{"compound": "interfacial H in the Cu(111)/N-TaN(0001) coincidence interface (N-terminated TaN, WC structure type)", "system": "solute occupying the most compressed Cu site, one per 0.66 nm², surface cells matched 4:3, rotated by 30°, TaN strained -0.6% and -0.6%", "method": "r²SCAN", "remark": "not checked against measurements; an idealized interface, with no sites tried inside the TaN", "energy change on moving the solute from an interstitial site in bulk Cu to the segregation site [eV]": -0.56}
{"compound": "B at the Cu(111)/TiN(111) coincidence interface with Ti-terminated TiN", "system": "interfacial solute density of one atom per 0.66 nm², 4:3 surface cells in coincidence at 30°, TiN side strained by -2.4% and -2.4%", "method": "GGA-PBEsol", "remark": "not checked against measurements; an idealized interface, with no sites tried inside the TiN", "segregation energy from interstitial solution in bulk copper to the energetically most favourable site (negative if bound) [eV]": -1.29}